{"compound": "tetragonal BaIrZn2Al", "space_group": "P4/mmm, no. 123", "method": "DFT-r2SCAN", "unscreened free-carrier plasma energy ħω_p [eV]": 3.06, "unscreened plasma energy (minimum over polarisation directions) [eV]": 2.89, "position of the lowest plasmon resonance [eV]": 12.11, "fraction of incident sunlight absorbed by an opaque specimen [%]": 63, "luminous transmittance of a 10 nm thick film [%]": 33, "spectral extent of optical hyperbolicity [eV]": 0.00}
{"compound": "cubic Sc2RhCu", "space_group": "Fm-3m, no. 225", "method": "DFT-r2SCAN", "avg. Bader vol. (Sc) [Å3]": 10.8, "avg. Bader vol. (Rh) [Å3]": 26.2, "avg. Bader vol. (Cu) [Å3]": 19.3}
{"compound": "monoclinic CsPaSe2", "space_group": "P21/m, no. 11", "method": "r2SCAN+rVV10", "ρ × λ (worst axis) [×10⁻¹⁶ Ω m²]": 427, "current spin polarization [%]": 97}
{"compound": "Ba3PtO6", "space_group": "C2/m", "method": "DFT-r2SCAN", "Pt-projected spin moment magnitude from a calculation with spin-orbit coupling [Bohr magnetons]": 0.52, "O-projected spin moment magnitude from a calculation with spin-orbit coupling [Bohr magnetons]": 0.13, "total spin mag. moment incl. SO coupling [μB per formula unit]": 1.62}
{"compound": "HfFe4P12", "space_group": "Im-3", "method": "DFT-r2SCAN", "bulk modulus B [GPa]": 172}
{"compound": "MoRuRhPt", "space_group": "Pmmm", "method": "DFT-r2SCAN", "R at λ = 450 nm [%]": 71, "R at λ = 550 nm [%]": 69, "R at λ = 633 nm [%]": 69, "R at λ = 650 nm [%]": 69}
{"compound": "tetragonal ScIn(AsO4)2", "space_group": "I-4m2, no. 119", "method": "DFT-r2SCAN", "shortest As–O bond length [Å]": 1.69, "shortest Sc–O bond length [Å]": 2.16, "shortest In–O bond length [Å]": 2.19}
{"compound": "orthorhombic YCoRh", "space_group": "Imma, no. 74", "method": "DFT-r2SCAN", "formation enthalpy [eV/atom]": -0.49}
{"compound": "hexagonal Zr3NiRhCuAl3", "space_group": "P-6, no. 174", "method": "DFT-r2SCAN", "real dielectric function ε_1(633 nm)": -0.56, "imaginary part of the dielectric function at 633 nm": 26}
{"compound": "tetragonal Sc2CuAu3", "space_group": "P4mm, no. 99", "method": "DFT-r2SCAN", "real dielectric function ε_1(633 nm)": 11, "imaginary part of the dielectric function at 633 nm": 17}
{"compound": "monoclinic Ac4N2Se2S", "space_group": "C2/m, no. 12", "method": "r2SCAN+rVV10", "Ac 6d PDOS per atom integrated over occupied states": 1.6, "occupied Ac 6d band center relative to the valence band maximum [eV]": -2.36, "Ac 5f PDOS per atom integrated over occupied states": 0.5, "occupied Ac 5f band center relative to the valence band maximum [eV]": -2.14, "N 2p PDOS per atom integrated over occupied states": 3.8, "occupied N 2p band center relative to the valence band maximum [eV]": -0.92}
{"compound": "monoclinic CsVCl14", "space_group": "C2, no. 5", "method": "r2SCAN+rVV10", "formation enthalpy [eV/atom]": -0.79}
{"compound": "trigonal CaMgNi2Ge2", "space_group": "P-3m1, no. 164", "method": "DFT-r2SCAN", "D(E_F) [per eV per atom]": 0.45}
{"compound": "trigonal MgNi(OH)2Cl2", "space_group": "P3m1, no. 156", "method": "r2SCAN+U+rVV10", "VBM offset between the two spin channels [eV]": 0.13, "conduction band edge splitting ΔE_c between spin channels [eV]": 1.27}
{"compound": "monoclinic CaLa2ScTe4", "space_group": "P2/m, no. 10", "method": "r2SCAN+rVV10", "avg. Bader vol. (Ca) [Å3]": 14.1, "avg. Bader vol. (La) [Å3]": 24.9, "avg. Bader vol. (Sc) [Å3]": 13.3, "avg. Bader vol. (Te) [Å3]": 42.4}
{"compound": "orthorhombic FeGaF5", "space_group": "Immm, no. 71", "method": "r2SCAN+U shifted to the HSE06 gap", "n(0)": 1.48, "optical permittivity ε_opt": 2.18, "index of refraction n for 589 nm light": 1.49, "double refraction at long wavelengths": 0.009, "optical birefringence at 589 nm": 0.010, "Abbe number": 71}
{"compound": "ScMg3Au2", "space_group": "Pmc21", "method": "DFT-r2SCAN", "density of states at the Fermi level with spin-orbit coupling [per eV per atom]": 0.50}
{"compound": "Mn4(C2O4)(PO4)2·2H2O", "space_group": "P21/c", "method": "r2SCAN+U+rVV10", "conduction-band effective mass along c [m₀]": 31}
{"compound": "monoclinic TaMoTe4", "space_group": "Pm, no. 6", "method": "r2SCAN+rVV10", "shortest Mo–Te bond length [Å]": 2.74, "shortest Ta–Te bond length [Å]": 2.74}
{"compound": "monoclinic EuAmZrVO6", "space_group": "Cm, no. 8", "method": "r2SCAN+U", "V quadrupolar coupling constant C_Q (absolute value) [MHz]": 9.46, "highest-frequency V NQR line [MHz]": 2.03}
{"compound": "Mg7NiO8", "space_group": "P4/mmm", "method": "r2SCAN+U", "ab-plane hole mass [m₀]": 2.3, "c-axis hole mass m_h,c [m₀]": 3.5}
{"compound": "monoclinic NaIn5Br6", "space_group": "C2/m, no. 12", "method": "r2SCAN+rVV10", "m_e* at 4° from [10−1] [m₀]": 0.25, "b-axis electron effective mass [m₀]": 0.59, "m_e* at 2° from [101] [m₀]": 1.2}
{"compound": "orthorhombic CaYSn2", "space_group": "Pmc21, no. 26", "method": "DFT-r2SCAN", "unscreened free-carrier plasma energy ħω_p [eV]": 3.11, "unscreened plasma energy (minimum over polarisation directions) [eV]": 2.04, "position of the lowest plasmon resonance [eV]": 12.90, "fraction of incident sunlight absorbed by an opaque specimen [%]": 53, "luminous transmittance of a 10 nm thick film [%]": 29, "spectral extent of optical hyperbolicity [eV]": 0.00}
{"compound": "orthorhombic SrVO3Cl", "space_group": "Pnma, no. 62", "method": "DFT-r2SCAN", "average partial charge on strontium by Bader partitioning [e]": 1.68, "average partial charge on vanadium by Bader partitioning [e]": 2.28, "average partial charge on oxygen by Bader partitioning [e]": -1.05, "average partial charge on chlorine by Bader partitioning [e]": -0.79}